Formula & Case & Method & Remark & Result \\
\hline
adsorbed CH$_2$C(C)NCCHN on Co/Si-terminated CoSi$_2$(110) & - & RPBE//rev-vdW-DF2 & the same calculation in rev-vdW-DF2 missed its lab check & formation energy (against CH4(g), NH3(g) and H2(g)) 10.10 eV \\
Ti(cyclo[CCHCHCHCH])(N(CH3)2)3 adsorbed on Si/Ti-terminated C54-TiSi2(131) (axes a < b < c) & - & optB88-vdW//rev-vdW-DF2 & the same calculation in rev-vdW-DF2 missed its lab check; an adsorbate's ring lies on the surface, and has nearly left its metal; some starts fell apart, so it may be short-lived & formation energy (against Ti(s), CH4(g), NH3(g) and H2(g)) 6.52 eV \\
CH3CHOH adsorbed on Ir(111) precovered with 2.9 CH2CHCH2 per nm² & 1.03 nm² cell & r2SCAN+rVV10//rev-vdW-DF2 & the same calculation in rev-vdW-DF2 missed its lab check on clean surfaces & formation energy (against CH4(g), H2O(g) and H2(g)) 1.39 eV; change in adsorption energy from the clean surface (positive if weaker) 0.28 eV \\
adsorbed Ir atom on the Si-terminated (011) surface of IrSi (cell axes b < a < c) carrying 10.2 preadsorbed P per nm² & lateral cell area: 1.57 nm² & rev-vdW-DF2 & this method missed its lab check on clean surfaces; the surface itself rearranges; the layer rearranges into a higher form than its reference, and a lower one may exist; an adsorbed state may be short-lived & formation energy (against Ir(s)) 0.40 eV; change in adsorption energy from the clean surface (positive if weaker) -0.80 eV \\
an O vacancy near the interface of SiO2 on Si0.75Ge0.25(110) strained to Si & 2.6 Å into the amorphous SiO2 from interface 2, at a site bonded to 2 Si, Fermi level at the VBM of Si0.75Ge0.25, against O2 molecules & r2SCAN & one site in one model; its rebonding leaves an atom further out short of a bond; not checked against measurements & formation energy (charge +2) 6.79 eV \\
near-interface V_Ga for SiO$_2$ on polar-face GaN & 3.3 Å into GaN from interface 1, Ga-face (0001) GaN against SiO$_2$, site bonded to 4 N, E$_F$ at the GaN VBM, μ_Ga from α-Ga & HISS & one site in one model; a broken-symmetry spin state; a hybrid's energy for a metal is a doubtful reference; not checked against measurements & formation energy (charge +1) 6.49 eV \\
OH* on (CH$_3$)$_3$CN-precovered Mo(110), 2.9 (CH$_3$)$_3$CN nm⁻² & lateral cell area: 1.75 nm² & rev-vdW-DF2 & this method missed its lab check on clean surfaces & formation energy (against H2O(g) and H2(g)) -1.32 eV \\
Zr(CH3)CpCl2 adsorbed on Al-terminated D023-ZrAl3(110) & - & RPBE//rev-vdW-DF2 & the same calculation in rev-vdW-DF2 missed its lab check & formation energy (against Zr(s), CH4(g), HCl(g) and H2(g)) 3.19 eV \\
Ni(CH2CHCH2)Cp adsorbed on Si-terminated NiSi2(111) precovered with 5.2 H per nm² & lateral cell area: 1.15 nm² & RPBE//rev-vdW-DF2 & the same calculation in rev-vdW-DF2 missed its lab check on clean surfaces & formation energy (against Ni(CH2CHCH2)Cp(g)) -0.17 eV; change in adsorption energy from the clean surface (positive if weaker) 0.28 eV \\
Hf(CH3O)(MeCp)2 adsorbed on Hf/N-terminated HfN(100) & - & rev-vdW-DF2 & this method missed its lab check & formation energy (against Hf(s), CH4(g), H2O(g) and H2(g)) 8.88 eV \\
adsorbed SiH$_2$C(CH$_3$)(NCH$_3$)$_2$ on Ni–Si-terminated NiSi(010) (lattice constants ordered b < a < c) & - & r2SCAN+rVV10//rev-vdW-DF2 & the same calculation in rev-vdW-DF2 missed its lab check & formation energy (against CH4(g), NH3(g), SiH4(g) and H2(g)) 2.12 eV \\
an O vacancy near the interface of amorphous Al2O3 on ZnO(11-20) & 2.1 Å into the amorphous Al2O3 from interface 1, at a site bonded to 3 Al, Fermi level at the VBM of ZnO, against O2 molecules & HSE06 & one site in one model; a charge may be bound only by the small cell; not checked against measurements & formation energy (charge +1) 3.00 eV \\
an N vacancy near the interface of pseudomorphic Al0.5Ga0.5N on GaN(0001) & 3.6 Å into the GaN from interface 2, the N face, (000-1), of GaN against Al0.5Ga0.5N, at a site bonded to 4 Ga, Fermi level at the VBM of GaN, against N2 molecules & HSE06 & one site in one model; not checked against measurements & formation energy (charge +3) 0.11 eV; formation energy (charge +2) 0.66 eV; formation energy (charge +1) 1.09 eV; formation energy (charge 0) 4.19 eV; formation energy (charge -1) 7.36 eV \\
F_i in a-In-Ga-Zn-O (In:Ga:Zn = 1:3:2) & site where it relaxes to a fluoride ion in the -1 charge state, F coordinated to Zn (1.95 Å) and Ga (1.98 Å), Fermi level at the CBM, relative to ½F$_2$ & r2SCAN & a learned potential made the glass; not checked against measurements; one site in one model & formation energy (charge -1) -3.44 eV \\
atomic oxygen adsorbed on Al-terminated Ni$_2$Al$_3$(10$\bar{1}$1) & - & RPBE//rev-vdW-DF2 & the same calculation in rev-vdW-DF2 missed its lab check & formation energy (against H2O(g) and H2(g)) -1.77 eV \\
CH$_3$CH$_2$O adsorbed on a (0001) ruthenium surface already carrying 2.5 acetylacetonate groups per square nanometer & 1.59 nm² cell, acac: acetylacetonate & RPBE//rev-vdW-DF2 & the same calculation in rev-vdW-DF2 missed its lab check on clean surfaces; an adsorbed state may be short-lived & formation energy (against CH4(g), H2O(g) and H2(g)) 2.29 eV \\